DFT results

r²SCAN+rVV10 run on free-standing TiO2 in the rutile structure (P42/mnm, (110) slab, thickness = 6 cation layers), 2 × 1 lateral supercell, no passivation, La_Ti ×1 and F_O ×1 per 38 Å² cell, dopants in the outermost cation plane (remark: this method missed its lab check) finished: segregation energy from the film's middle (negative if favorable) = -1.918 eV per La
r²SCAN+rVV10 run on free-standing (111) slab of polar orthorhombic (Pca21) ZrO2 with 6 cation layers, polar axis c, with 1 × (OH⁻ added on the positive face and H⁺ added on the negative face), doped with 1 La for Zr and 1 interstitial H per 46 Å² cell, dopants in the outermost cation layer at the polarization's negative face (remark: this method missed its lab check) finished: segregation energy from the film's middle (negative if favorable) = -2.090 eV per La
r²SCAN+rVV10 run on free-standing (010) slab of polar orthorhombic (Pca21) Hf0.5Zr0.5O2 with 6 cation layers, polar axis c, Hf and Zr in alternate planes, 2×1 cell, bare, doped with 2 La for Hf and 1 O vacancy per 53 Å² cell, dopants in the outermost cation layer (remark: this method missed its lab check; includes a lasting rearrangement of the host; the doped film is only metastable with the dopants in the middle) finished: segregation energy from the film's middle (negative if favorable) = -0.751 eV per La
LDA on r²SCAN+rVV10 geometries run on free-standing GeO2 in the rutile structure (P42/mnm, (110) slab, thickness = 6 cation layers), dopants in the second cation layer: 2 La for Ge and 1 O vacancy in a bare 2×1 cell of 36 Å² (remark: the same calculation in r2SCAN+rVV10 missed its lab check) finished: segregation energy from the film's middle (negative if favorable) = 0.118 eV per La
one-shot HSE06 on r²SCAN+rVV10 orbitals and geometries run on free-standing (010) slab of polar orthorhombic (Pca21) HfO2 with 6 cation layers, polar axis c, 2×1 cell, bare, doped with 2 La for Hf and 1 O vacancy per 53 Å² cell, dopants in the second cation layer at the face with the higher vacuum level before doping (remark: the same calculation in r2SCAN+rVV10 missed its lab check; includes the doped film's leaving its phase with the dopants in the middle) finished: segregation energy from the film's middle (negative if favorable) = -0.168 eV per La